Relaxed structures from a DFT study of Si on P's site at the perfect screw dislocation in GaP (F-43m)

They can include metastable forms and reference structures, such as a clean host or a free molecule. Learned potentials proposed many of the starting structures, and made any amorphous part.

The defect in the dipole's cell (Ga288P287Si, net moment 1 μB), relaxed in r2SCAN:
576
Lattice="20.4179 -18.8984 1.9269 19.8643 18.8984 -1.9277 0 0 15.4207" pbc="T T T"
Ga 28.944 9.84 -0.937
P 13.31 8.98 -0.716
P 26.705 9.098 -0.727
Ga 13.306 6.622 -0.646
Ga 15.533 9.785 -0.573
Ga 24.449 13.035 -0.573
P 17.797 5.887 -0.483
P 24.486 5.941 -0.542
Ga 20.019 6.695 -0.467
P 20.008 9.056 -0.508
Ga 22.233 9.864 -0.546
P 15.53 12.146 -0.54
P 22.223 12.226 -0.487
Ga 17.75 12.955 -0.454
Ga 17.827 3.529 -0.343
P 17.728 15.315 -0.312
Ga 19.939 16.136 -0.284
Ga 39.148 0.385 0.025
P 19.866 18.491 -0.028
Ga 5.561 0.458 0.098
Ga 28.897 0.552 0.322
P 24.71 -3.516 0.372
Ga 13.577 -2.842 0.367
P 5.473 2.805 0.37
Ga 34.601 3.497 0.419
Ga 26.938 -2.705 0.46
P 32.376 2.692 0.597
Ga 7.699 3.553 0.609
Ga 11.349 -6.051 0.743
P 11.394 -3.733 0.662
P 7.7 5.923 0.711
P 29.221 -6.682 0.809
Ga 30.081 6.693 0.87
P 9.939 9.033 0.949
P 30.083 9.055 0.945
Ga 9.933 6.668 1.028
P 9.088 -6.698 1.073
Ga 31.442 -5.912 1.156
P 31.418 -3.527 1.241
P 27.828 6.009 1.17
Ga 12.18 9.777 1.167
Ga 25.589 9.885 1.24
P 12.238 2.678 1.294
Ga 27.833 3.677 1.257
P 14.44 5.854 1.325
P 25.589 12.252 1.31
Ga 16.665 6.655 1.422
Ga 23.366 6.726 1.393
P 16.657 9.017 1.372
P 23.36 9.088 1.366
Ga 18.88 9.823 1.42
Ga 14.402 12.934 1.372
P 4.552 -3.499 1.52
Ga 33.653 -2.805 1.517
Ga 6.765 -2.663 1.452
P 10.302 -0.552 1.503
P 25.634 2.792 1.517
Ga 14.455 3.492 1.468
P 21.143 5.918 1.468
P 18.869 12.184 1.468
Ga 21.09 12.993 1.464
P 18.952 2.741 1.62
Ga 21.166 3.557 1.603
P 21.057 15.352 1.617
P 33.525 -0.447 1.834
Ga 12.441 0.353 1.845
Ga 25.61 0.42 1.825
P 16.826 -0.434 1.947
P 23.423 -0.383 1.903
Ga 2.194 0.421 1.927
Ga 19.032 0.388 1.895
Ga 35.771 0.363 1.938
P 6.684 -0.325 2.005
P 19.221 -16.157 2.203
Ga 21.437 -15.338 2.218
P 21.34 -3.547 2.199
Ga 16.888 -2.791 2.188
Ga 23.555 -2.73 2.237
P 19.149 -6.713 2.348
P 14.674 -3.603 2.314
P 35.731 2.711 2.297
Ga 4.359 3.585 2.31
P 21.414 -12.978 2.351
Ga 16.943 -12.24 2.396
Ga 23.637 -12.174 2.423
P 16.935 -9.878 2.446
Ga 19.159 -9.074 2.397
Ga 14.684 -5.962 2.443
Ga 21.371 -5.905 2.352
P 14.716 -13.038 2.493
P 23.636 -9.81 2.451
P 25.866 -6.641 2.508
P 28.131 -3.485 2.522
Ga 10.196 -2.8 2.499
Ga 25.862 -9.004 2.58
P 8.825 2.884 2.622
Ga 31.222 3.523 2.647
Ga 12.458 -9.104 2.654
P 12.461 -6.749 2.668
Ga 28.106 -5.863 2.68
P 31.221 5.887 2.735
Ga 8.742 0.563 2.896
Ga 28.884 0.587 2.9
Ga 28.949 9.859 2.922
P 11.079 5.868 3.021
P 32.602 -6.766 3.077
Ga 7.962 -5.86 3.061
P 28.969 2.907 3.146
Ga 11.078 3.496 3.119
Ga 26.708 6.745 3.147
P 13.301 9.011 3.143
P 26.711 9.105 3.141
P 7.986 -3.484 3.221
Ga 30.345 -2.807 3.236
Ga 13.309 6.645 3.212
P 24.486 5.947 3.314
P 20.006 9.05 3.346
Ga 15.53 9.797 3.281
Ga 22.23 9.857 3.309
P 15.521 12.16 3.314
Ga 24.446 13.027 3.277
P 34.809 -3.602 3.424
Ga 24.506 3.585 3.435
P 17.791 5.876 3.372
Ga 20.014 6.688 3.386
P 22.222 12.219 3.366
Ga 17.744 12.964 3.402
Ga 3.405 -2.724 3.506
P 15.591 2.7 3.454
P 22.291 2.776 3.548
Ga 17.814 3.515 3.513
P 17.715 15.325 3.546
Ga 37.022 -2.792 3.555
Ga 19.929 16.142 3.576
P 3.263 -0.378 3.835
P 20.154 -0.407 3.841
P 36.964 -0.434 3.802
P 26.827 -0.324 3.752
Ga 15.633 0.355 3.816
Ga 22.346 0.421 3.812
P 19.846 18.497 3.841
P 13.385 -0.459 3.918
Ga 5.444 0.427 3.918
Ga 32.587 0.361 3.907
Ga 39.168 0.388 3.85
P 22.562 -16.124 4.122
P 18.011 -3.58 4.128
Ga 20.223 -2.761 4.099
Ga 18.09 -15.378 4.163
P 24.699 -3.5 4.225
Ga 13.526 -2.808 4.221
P 30.452 -0.556 4.246
P 5.485 2.797 4.227
P 18.067 -13.016 4.303
Ga 20.291 -12.206 4.287
P 20.283 -9.843 4.326
P 22.502 -6.673 4.304
Ga 18.033 -5.939 4.27
Ga 26.914 -2.667 4.295
Ga 34.596 3.5 4.287
P 24.758 -12.955 4.356
Ga 15.816 -9.104 4.391
Ga 22.509 -9.037 4.363
P 15.812 -6.745 4.356
Ga 24.728 -5.865 4.392
Ga 13.593 -12.258 4.466
Ga 26.984 -12.169 4.527
P 13.592 -9.902 4.533
P 26.984 -9.811 4.53
P 11.278 -3.507 4.498
P 32.38 2.685 4.463
Ga 7.689 3.671 4.504
Ga 11.299 -5.901 4.592
P 7.684 6.001 4.579
P 29.23 -6.703 4.668
Ga 30.071 6.683 4.724
Ga 29.221 -9.063 4.75
P 9.941 9.044 4.806
P 30.079 9.047 4.796
P 9.08 -6.671 4.935
Ga 9.937 6.681 4.882
Ga 31.491 -6.056 4.998
P 27.837 5.943 5.039
P 31.535 -3.736 5.078
Ga 27.835 3.577 5.146
Ga 12.179 9.785 5.052
Ga 25.578 9.891 5.095
P 12.226 2.629 5.179
P 14.434 5.836 5.177
P 16.655 9.013 5.222
P 23.355 9.084 5.222
P 25.573 12.249 5.169
Ga 14.404 12.926 5.242
Ga 6.783 -2.699 5.281
Ga 14.448 3.467 5.332
P 21.139 5.917 5.322
Ga 16.66 6.648 5.276
Ga 23.361 6.721 5.25
Ga 18.88 9.822 5.273
P 18.871 12.185 5.319
Ga 21.094 12.997 5.317
P 4.558 -3.513 5.369
Ga 33.716 -2.843 5.374
P 25.615 2.809 5.376
Ga 8.713 0.521 5.515
P 18.95 2.74 5.471
Ga 21.165 3.558 5.455
P 21.065 15.358 5.466
Ga 25.694 0.46 5.648
P 33.78 -0.486 5.705
P 16.822 -0.441 5.742
Ga 19.019 0.385 5.719
P 6.574 -0.373 5.794
P 23.481 -0.366 5.759
Ga 2.189 0.421 5.814
Ga 35.93 0.364 5.792
Ga 12.353 0.317 5.914
Ga 16.879 -2.795 6.028
P 19.225 -16.158 6.054
Ga 21.439 -15.342 6.068
P 14.667 -3.611 6.137
P 21.347 -3.54 6.062
Ga 23.562 -2.716 6.1
P 35.757 2.706 6.145
P 21.417 -12.982 6.204
P 19.152 -6.71 6.208
Ga 21.375 -5.901 6.211
Ga 4.357 3.584 6.15
Ga 16.942 -12.238 6.255
Ga 23.64 -12.176 6.278
P 16.936 -9.876 6.306
P 23.632 -9.816 6.305
Ga 19.161 -9.071 6.255
Ga 14.681 -5.97 6.284
P 28.089 -3.518 6.346
P 14.717 -13.037 6.359
Ga 25.861 -9.026 6.43
P 25.854 -6.663 6.356
P 8.82 2.759 6.412
Ga 12.453 -9.109 6.476
P 12.452 -6.749 6.464
Ga 28.086 -5.882 6.525
P 30.428 -0.571 6.547
Ga 31.179 3.506 6.514
Ga 10.195 -2.893 6.568
P 31.205 5.875 6.589
Ga 28.943 9.843 6.777
Ga 7.943 -5.872 6.929
Ga 30.338 -2.899 6.884
P 10.29 -0.569 6.909
Ga 11.039 3.496 6.949
P 11.066 5.862 6.871
P 32.596 -6.756 6.987
P 28.958 2.773 7.04
Ga 26.699 6.754 6.977
P 13.311 8.978 6.993
P 26.703 9.105 6.986
P 7.946 -3.51 7.107
Ga 13.307 6.62 7.064
Ga 15.533 9.784 7.138
Ga 24.448 13.034 7.139
P 17.798 5.886 7.228
P 24.482 5.945 7.17
Ga 20.019 6.694 7.244
P 20.008 9.056 7.202
Ga 22.233 9.863 7.165
P 15.53 12.145 7.171
P 22.222 12.226 7.224
P 34.809 -3.614 7.313
P 15.617 2.707 7.316
Ga 24.499 3.584 7.308
Ga 17.749 12.955 7.258
Ga 37.018 -2.796 7.426
Ga 3.417 -2.717 7.356
P 22.282 2.776 7.403
Ga 17.828 3.528 7.369
P 17.724 15.315 7.402
Ga 19.936 16.135 7.43
Ga 32.491 0.317 7.544
Ga 22.329 0.419 7.644
P 3.341 -0.368 7.698
P 20.122 -0.403 7.688
P 26.709 -0.378 7.65
P 36.963 -0.442 7.713
Ga 15.794 0.365 7.668
Ga 39.156 0.386 7.735
P 19.86 18.49 7.69
P 13.642 -0.486 7.755
Ga 5.559 0.458 7.81
Ga 28.842 0.53 7.919
P 22.557 -16.121 7.981
Ga 18.102 -15.37 8.017
P 17.994 -3.575 7.981
Ga 20.208 -2.758 7.951
Ga 20.295 -12.205 8.14
Ga 18.022 -5.936 8.125
P 24.702 -3.517 8.082
Ga 13.577 -2.841 8.078
P 5.473 2.804 8.081
Ga 34.584 3.47 8.123
P 18.074 -13.012 8.157
P 24.76 -12.953 8.215
P 20.285 -9.845 8.181
Ga 15.804 -9.102 8.247
Ga 22.51 -9.04 8.218
P 15.798 -6.739 8.212
P 22.501 -6.68 8.16
Ga 24.727 -5.877 8.246
Ga 26.926 -2.703 8.17
Ga 13.576 -12.25 8.323
P 32.363 2.631 8.282
Ga 7.699 3.552 8.319
Ga 26.981 -12.15 8.411
P 13.572 -9.882 8.388
P 26.985 -9.795 8.399
P 11.394 -3.732 8.373
P 7.7 5.922 8.421
P 29.223 -6.682 8.519
Ga 11.349 -6.05 8.454
Ga 29.227 -9.051 8.609
Ga 30.079 6.688 8.58
Ga 9.932 6.666 8.738
P 9.938 9.031 8.658
P 30.082 9.051 8.655
P 9.088 -6.696 8.785
Ga 31.443 -5.913 8.858
P 31.423 -3.522 8.944
P 27.825 6.007 8.879
Ga 12.178 9.775 8.874
P 12.238 2.678 9.005
Ga 27.832 3.677 8.954
P 14.44 5.854 9.036
Ga 25.588 9.886 8.954
P 25.589 12.253 9.022
Ga 16.665 6.655 9.133
Ga 23.366 6.727 9.106
P 16.656 9.016 9.083
P 23.359 9.089 9.078
Ga 18.88 9.822 9.131
Ga 14.399 12.928 9.084
P 4.552 -3.5 9.232
Ga 33.665 -2.812 9.228
Ga 6.764 -2.663 9.163
P 10.302 -0.552 9.213
P 25.63 2.795 9.228
Ga 14.455 3.492 9.18
P 21.143 5.918 9.18
P 18.868 12.183 9.18
Ga 21.089 12.993 9.175
P 18.952 2.74 9.332
Ga 21.167 3.556 9.317
P 21.055 15.351 9.328
P 33.535 -0.46 9.53
Ga 25.588 0.422 9.532
P 23.407 -0.382 9.617
Ga 2.19 0.419 9.642
Ga 12.442 0.353 9.556
Ga 19.032 0.387 9.61
Ga 35.772 0.358 9.636
P 16.826 -0.435 9.659
P 6.683 -0.325 9.716
P 19.224 -16.157 9.914
Ga 21.438 -15.338 9.928
P 21.336 -3.549 9.91
Ga 16.888 -2.791 9.899
Ga 23.55 -2.729 9.948
P 14.674 -3.604 10.025
P 35.726 2.706 10.005
Ga 4.358 3.583 10.021
P 21.415 -12.978 10.061
Ga 16.935 -12.25 10.105
Ga 23.637 -12.175 10.133
Ga 19.155 -9.079 10.107
P 19.146 -6.717 10.058
Ga 21.368 -5.908 10.062
P 14.707 -13.058 10.201
P 16.93 -9.886 10.156
P 23.635 -9.812 10.161
P 25.864 -6.644 10.217
Ga 14.684 -5.963 10.154
P 28.129 -3.49 10.223
Ga 10.196 -2.799 10.21
Ga 25.861 -9.006 10.29
P 8.824 2.884 10.333
Ga 31.219 3.496 10.343
Ga 12.457 -9.106 10.365
P 12.461 -6.751 10.378
Ga 28.104 -5.865 10.389
P 31.221 5.867 10.437
Ga 28.885 0.566 10.504
Ga 8.742 0.563 10.607
Ga 28.949 9.857 10.631
P 11.079 5.868 10.732
P 32.599 -6.769 10.782
Ga 7.962 -5.859 10.772
P 28.968 2.881 10.83
Ga 11.078 3.496 10.83
P 7.986 -3.483 10.931
Ga 30.344 -2.8 10.931
Ga 13.308 6.646 10.922
Ga 26.712 6.738 10.858
P 13.298 9.013 10.853
P 26.712 9.1 10.853
P 24.487 5.947 11.027
Ga 15.528 9.796 10.992
Ga 22.23 9.857 11.021
P 15.519 12.158 11.026
Ga 24.447 13.026 10.988
P 34.801 -3.61 11.142
Ga 24.51 3.586 11.145
P 17.79 5.876 11.083
Ga 20.013 6.688 11.098
P 20.005 9.049 11.057
P 22.222 12.218 11.077
Ga 17.741 12.963 11.113
Ga 3.404 -2.725 11.217
P 15.591 2.7 11.165
Ga 17.814 3.515 11.225
Ga 37.013 -2.795 11.27
P 22.294 2.776 11.262
P 17.711 15.324 11.258
Ga 19.925 16.14 11.287
P 26.836 -0.33 11.436
P 3.262 -0.379 11.548
P 36.939 -0.438 11.519
Ga 15.633 0.355 11.528
Ga 22.35 0.42 11.53
P 13.385 -0.459 11.629
P 20.156 -0.406 11.558
Ga 32.572 0.349 11.592
Ga 5.443 0.426 11.63
Ga 39.152 0.385 11.568
P 19.84 18.495 11.553
P 22.561 -16.125 11.834
P 18.012 -3.581 11.839
Ga 20.224 -2.761 11.811
Ga 18.084 -15.381 11.87
P 24.697 -3.503 11.932
Ga 13.526 -2.809 11.932
P 30.437 -0.557 11.861
P 5.484 2.796 11.938
P 18.064 -13.019 12.012
Ga 20.288 -12.208 11.996
P 20.281 -9.846 12.036
P 22.499 -6.676 12.014
Ga 18.032 -5.94 11.981
Ga 26.913 -2.672 11.997
Ga 34.588 3.495 11.995
P 24.757 -12.957 12.067
Ga 15.814 -9.108 12.1
Ga 22.507 -9.039 12.072
P 15.812 -6.748 12.066
Ga 24.725 -5.868 12.1
Ga 13.589 -12.267 12.173
Ga 26.982 -12.172 12.237
P 13.591 -9.909 12.242
P 26.981 -9.815 12.24
P 11.278 -3.507 12.208
P 32.375 2.676 12.172
Ga 7.688 3.67 12.215
Ga 11.299 -5.902 12.302
P 7.683 6 12.29
P 29.225 -6.711 12.375
Ga 30.075 6.676 12.426
Ga 29.218 -9.069 12.46
P 9.94 9.044 12.517
P 30.08 9.042 12.503
P 9.08 -6.673 12.645
Ga 9.937 6.681 12.593
Ga 31.485 -6.062 12.703
P 27.847 5.924 12.746
P 31.515 -3.752 12.782
Ga 27.851 3.549 12.847
Ga 12.177 9.788 12.763
Ga 25.579 9.889 12.805
P 12.225 2.63 12.889
P 14.433 5.837 12.887
P 16.655 9.013 12.933
P 23.355 9.084 12.933
P 25.574 12.247 12.879
Ga 6.784 -2.699 12.991
Ga 14.447 3.468 13.043
P 21.139 5.918 13.034
Ga 16.659 6.649 12.987
Ga 23.362 6.721 12.961
Ga 18.88 9.822 12.983
P 18.871 12.185 13.029
Ga 14.399 12.927 12.954
Ga 21.095 12.997 13.027
P 4.559 -3.514 13.079
Ga 33.691 -2.856 13.089
P 25.625 2.803 13.085
Ga 8.714 0.521 13.224
P 18.951 2.74 13.183
Ga 21.166 3.559 13.166
P 21.066 15.358 13.175
P 33.725 -0.499 13.431
Ga 19.02 0.385 13.432
Ga 25.731 0.456 13.351
P 6.576 -0.373 13.504
P 16.823 -0.441 13.454
P 23.506 -0.366 13.473
Ga 2.185 0.42 13.524
Ga 35.895 0.358 13.518
Ga 12.352 0.317 13.624
Ga 16.88 -2.795 13.739
P 19.218 -16.16 13.764
Ga 21.435 -15.346 13.779
P 14.668 -3.612 13.848
P 21.352 -3.539 13.773
Ga 23.569 -2.716 13.809
P 21.413 -12.986 13.914
P 19.153 -6.71 13.919
Ga 21.377 -5.9 13.921
P 35.747 2.704 13.858
Ga 4.355 3.583 13.86
Ga 16.94 -12.24 13.964
Ga 23.636 -12.18 13.988
P 16.935 -9.877 14.016
P 23.628 -9.821 14.015
Ga 19.16 -9.072 13.965
Ga 14.681 -5.97 13.993
P 28.08 -3.541 14.049
P 14.715 -13.04 14.068
Ga 25.856 -9.033 14.14
P 25.846 -6.674 14.065
P 8.82 2.76 14.122
Ga 12.453 -9.111 14.185
P 12.452 -6.751 14.173
Ga 28.076 -5.895 14.232
Si 30.437 -0.565 14.191
Ga 31.188 3.518 14.227
Ga 10.195 -2.894 14.278
P 31.209 5.884 14.297
Ga 7.943 -5.873 14.639
Ga 30.323 -2.888 14.595
P 10.29 -0.57 14.619
P 11.066 5.863 14.582
P 32.591 -6.754 14.698
Ga 11.039 3.497 14.659
Ga 26.705 6.744 14.682
P 7.946 -3.511 14.817
P 28.972 2.773 14.765
P 34.8 -3.613 15.026
P 15.616 2.707 15.025
Ga 24.505 3.58 15.014
Ga 37.011 -2.798 15.138
Ga 3.418 -2.717 15.065
P 22.287 2.775 15.112
Ga 32.449 0.393 15.321
P 3.343 -0.367 15.406
P 20.13 -0.402 15.398
P 26.768 -0.374 15.365
P 36.949 -0.444 15.428
Ga 15.792 0.365 15.378
Ga 22.341 0.419 15.35
P 13.641 -0.486 15.465
P 22.555 -16.122 15.692
Ga 18.096 -15.374 15.727
P 17.997 -3.573 15.691
Ga 20.212 -2.757 15.661
Ga 20.293 -12.207 15.85
Ga 18.023 -5.934 15.835
P 18.071 -13.014 15.867
P 24.759 -12.954 15.925
P 20.285 -9.846 15.891
Ga 22.51 -9.04 15.929
P 15.799 -6.737 15.922
P 22.502 -6.679 15.871
Ga 13.581 -12.245 16.031
Ga 15.806 -9.099 15.956
Ga 24.729 -5.877 15.956
Ga 26.98 -12.151 16.122
P 13.573 -9.878 16.098
P 26.984 -9.796 16.11
Ga 29.226 -9.05 16.32
